First-principles data

211 MAX phase Nb₂AlC was studied in DFT-PBEsol (remark: not checked against measurements), where its electron-phonon coupling strength λ equals 0.347, its transport electron-phonon coupling constant λtr along a equals 0.361, its λtr along the c axis equals 0.338 and its logarithmic mean phonon energy, ω_log equals 26.5 meV.
Within DFT-r2SCAN, ScGe [Cmcm] (remark: not checked against measurements) is found to have an electron-phonon coupling strength λ of 0.280, a transport electron-phonon coupling constant λtr along a of 0.290, a λtr along the b axis of 0.280, a λtr along the c axis of 0.331 and a logarithmic mean phonon energy, ω_log of 19.6 meV.
NiB [Cmcm] was studied in DFT-r2SCAN (remark: not checked against measurements), where its electron-phonon coupling strength λ equals 0.228, its transport electron-phonon coupling constant λtr along a equals 0.242, its λtr along the b axis equals 0.274, its λtr along the c axis equals 0.291 and its logarithmic mean phonon energy, ω_log equals 32.5 meV.
Within DFT-r2SCAN, Ni₃Sn [Pmmn] (with the a axis shorter than b) (remark: not checked against measurements) is found to have an electron-phonon coupling strength λ of 0.142, a transport electron-phonon coupling constant λtr along a of 0.147, a λtr along the b axis of 0.142, a λtr along the c axis of 0.146 and a logarithmic mean phonon energy, ω_log of 17.9 meV.
Within RPBE, γ-TiCu [P4/nmm] (remark: not checked against measurements) is found to have an electron-phonon coupling strength λ of 0.290, a transport electron-phonon coupling constant λtr along a of 0.296, a λtr along the c axis of 0.294 and a logarithmic mean phonon energy, ω_log of 18.7 meV.
Within DFT-PBEsol, LiRhAl2 [Fm-3m] (remark: not checked against measurements) is found to have an electron-phonon coupling strength λ of 0.381, a λtr of 0.397 and a logarithmic mean phonon energy, ω_log of 19.9 meV.
Within r2SCAN+SOC, L12 TiRh₃ (remark: not checked against measurements) is found to have an electron-phonon coupling strength λ of 0.424, a λtr of 0.435 and a logarithmic mean phonon energy, ω_log of 20.5 meV.
Within RPBE, CrB-type NbB [Cmcm] (remark: not checked against measurements) is found to have an electron-phonon coupling strength λ of 0.240, a transport electron-phonon coupling constant λtr along a of 0.234, a λtr along the b axis of 0.242, a λtr along the c axis of 0.235 and a logarithmic mean phonon energy, ω_log of 33.8 meV.
β-ZrSi [Cmcm] was studied in DFT-PBEsol (remark: not checked against measurements), where its electron-phonon coupling strength λ equals 0.153, its transport electron-phonon coupling constant λtr along a equals 0.146, its λtr along the b axis equals 0.155, its λtr along the c axis equals 0.151 and its logarithmic mean phonon energy, ω_log equals 25.4 meV.
Within RPBE, NiAs-type CuSn [P63/mmc] (remark: not checked against measurements) is found to have an electron-phonon coupling strength λ of 0.392, a transport electron-phonon coupling constant λtr along a of 0.379, a λtr along the c axis of 0.409 and a logarithmic mean phonon energy, ω_log of 9.84 meV.
YNi₄B [P6/mmm] was studied in DFT-r2SCAN (remark: not checked against measurements), where its electron-phonon coupling strength λ equals 0.230, its transport electron-phonon coupling constant λtr along a equals 0.219, its λtr along the c axis equals 0.224 and its logarithmic mean phonon energy, ω_log equals 19.3 meV.
Within RPBE, Nb₃Be₂ [P4/mbm] (remark: not checked against measurements) is found to have an electron-phonon coupling strength λ of 0.683, a transport electron-phonon coupling constant λtr along a of 0.681, a λtr along the c axis of 0.704 and a logarithmic mean phonon energy, ω_log of 18.8 meV.
Within RPBE, Al8Mo3 [C2/m] (remark: not checked against measurements; it has a gap in HSE06, so may be no metal) is found to have an electron-phonon coupling strength λ of 0.0668, an a-axis (xx) transport e-ph coupling constant λtr of 0.0571, a λtr along b (yy) of 0.0546, a zz component of the transport electron-phonon coupling constant λtr of 0.0545 and a logarithmic mean phonon energy, ω_log of 27.2 meV.
4H-Ag [P63/mmc] was studied in RPBE (remark: not checked against measurements), where its electron-phonon coupling strength λ equals 0.169, its transport electron-phonon coupling constant λtr along a equals 0.154, its λtr along the c axis equals 0.152 and its logarithmic mean phonon energy, ω_log equals 10.9 meV. In the lab, Ag (Fm-3m) shows an electron–phonon coupling constant of 0.11 (tunnelling).
SrPd5 [P6/mmm] was studied in DFT-PBEsol (remark: not checked against measurements), where its electron-phonon coupling strength λ equals 0.342, its transport electron-phonon coupling constant λtr along a equals 0.342, its λtr along the c axis equals 0.396 and its logarithmic mean phonon energy, ω_log equals 11.4 meV.
Within DFT-PBEsol, CrB-type VB [Cmcm] (remark: not checked against measurements) is found to have an electron-phonon coupling strength λ of 0.184, a transport electron-phonon coupling constant λtr along a of 0.180, a λtr along the b axis of 0.188, a λtr along the c axis of 0.184 and a logarithmic mean phonon energy, ω_log of 43.1 meV.
LiAg₂Al [Fm3̄m] was studied in DFT-PBEsol (remark: not checked against measurements), where its electron-phonon coupling strength λ equals 0.282, its λtr equals 0.295 and its logarithmic mean phonon energy, ω_log equals 15.4 meV.
Within RPBE, H-phase Ti₂AlC (remark: not checked against measurements) is found to have an electron-phonon coupling strength λ of 0.154, a transport electron-phonon coupling constant λtr along a of 0.174, a λtr along the c axis of 0.159 and a logarithmic mean phonon energy, ω_log of 33.3 meV.
Within RPBE, NiAs-type IrSn [P63/mmc] (remark: not checked against measurements) is found to have an electron-phonon coupling strength λ of 0.338, a transport electron-phonon coupling constant λtr along a of 0.325, a λtr along the c axis of 0.403 and a logarithmic mean phonon energy, ω_log of 9.50 meV.
Mo₃B₂ [P4/mbm] was studied in r2SCAN+SOC (remark: not checked against measurements), where its electron-phonon coupling strength λ equals 0.670, its transport electron-phonon coupling constant λtr along a equals 0.667, its λtr along the c axis equals 0.698 and its logarithmic mean phonon energy, ω_log equals 26.5 meV.
Pd₅AgP [P4/mmm] was studied in RPBE (remark: not checked against measurements), where its electron-phonon coupling strength λ equals 0.210, its transport electron-phonon coupling constant λtr along a equals 0.211, its λtr along the c axis equals 0.224 and its logarithmic mean phonon energy, ω_log equals 13.3 meV.
Pd2In3 [P-3m1] was studied in r2SCAN+SOC (remark: not checked against measurements), where its electron-phonon coupling strength λ equals 0.247, its transport electron-phonon coupling constant λtr along a equals 0.260, its λtr along the c axis equals 0.245 and its logarithmic mean phonon energy, ω_log equals 11.3 meV.
ScGe₂ [Cmcm] was studied in DFT-r2SCAN (remark: not checked against measurements), where its electron-phonon coupling strength λ equals 0.498, its transport electron-phonon coupling constant λtr along a equals 0.545, its λtr along the b axis equals 0.516, its λtr along the c axis equals 0.524 and its logarithmic mean phonon energy, ω_log equals 16.7 meV.
Within r2SCAN+SOC, Li₂PtIn [F4̄3m] (remark: not checked against measurements) is found to have an electron-phonon coupling strength λ of 0.407, a λtr of 0.411 and a logarithmic mean phonon energy, ω_log of 10.4 meV.